Computed values

* Cs3RbO8 in C2, no. 5: r²SCAN density of states N(E) averaged over approximately E_F ± 0.4 eV 1.345 states/eV per atom
* Cd2FeO3Cl in P4/nmm, no. 129: optB88-vdW magnetic moment 0.6 μB per atom
* RuCoIr6 in P4/mmm, no. 123, at 2.5 gigapascals: r²SCAN ΔV/V_0 -0.683 %
* PbCdSn2Se4 in Cmmm, no. 65: r²SCAN theoretical density 6.796 g cm⁻³, average nearest-neighbor distance 2.941 Å
* Si3GeC4 in Amm2: GFN1-xTB (tight binding) cell volume per atom 12 Å3/atom
* Ag4Pt in R-3m, no. 166: MACE-MPA-0 (machine-learned potential) bulk modulus B_0 109 GPa
* As2S3 (arsenic trisulfide) in P-1, no. 2, -1% (001) biaxial strain: MACE-MPA-0+D3(BJ) (machine-learned potential) E(ε) − E(0) 0.850 meV atom⁻¹, average in-plane stress (σ_xx + σ_yy)/2 (tensile > 0) -0.581 GPa
* AlBN2 in Pmma, no. 51: rev-vdW-DF2 conduction-band effective mass 0.50 m0
* W2Ta3C5 in R-3m, no. 166, in the W2Zr3C5 lattice: AM05 density of states N(E) averaged over approximately E_F ± 0.2 eV 0.433 states/eV per atom
* Cu5Ir in Amm2: PET-OMat-S (machine-learned potential) bulk modulus B_0 167 GPa
* SiSn in I-4, no. 82, +0.8% (001) biaxial strain: r²SCAN hole effective mass m_h* harmonically averaged over directions 0.120 m0, E(ε) − E(0) 1.195 meV atom⁻¹, average in-plane stress (σ_xx + σ_yy)/2 (tensile > 0) 0.889 GPa
* BaSrCdLaTe4 in P2/m, no. 10: HSE cell volume per atom 36 Å3/atom
* LiAgBi2Se4 in P2/m, no. 10: HSE calculated minimum direct band gap 1.461 eV
* Sr2CdF6 in Cmce, no. 64: GGA-PBEsol conduction-band effective mass 0.62 m0
* Sr4RhAg3 in R-3m, no. 166: r²SCAN c33 61.08 GPa, c44 16.43 GPa, Poisson's ratio (Hill) 0.310, longitudinal sound speed in the polycrystalline material 3.135 km/s, aggregate shear-wave velocity V_S 1.645 km/s, Θ_D (elastic) 180.8 K
* pyrochlore-type lanthanum zirconate, at 6 gigapascals: HSE12 calculated minimum direct band gap 6.149 eV
* MnHg3Se4 in P-43m, no. 215: GGA-PBEsol aggregate shear-wave velocity V_S 1.361 km/s, Θ_D (elastic) 151.5 K
* KCdGeO3F in P-6m2, no. 187: LAK E_form -1.7 eV/atom
* MgZn4S3Se2 in I-4m2, no. 119: GGA-PBEsol bulk modulus B_0 68 GPa
* NpCl4 (neptunium tetrachloride) in I41/amd, no. 141: HSE largest local spin magnetic moment μ_spin 2.890 μ_B
* BaZnAlGa2 in Imm2: PET-OMAD-S (machine-learned potential) E_form -0.4 eV/atom
* TaPd6Bi in P4/mmm, no. 123: WC density of states N(E) averaged over approximately E_F ± 0.2 eV 0.655 states/eV per atom
* ZrTiCu in P4/nmm: SevenNet-l3i5 (machine-learned potential) c44 47.26 GPa, Poisson's ratio (Hill) 0.364, longitudinal sound speed in the polycrystalline material 4.884 km/s, aggregate shear-wave velocity V_S 2.258 km/s, Θ_D (elastic) 293.9 K
* Y4Hf3 in I4/mmm, no. 139, +3% (001) biaxial strain: GGA-PBEsol cell volume per atom 27 Å3/atom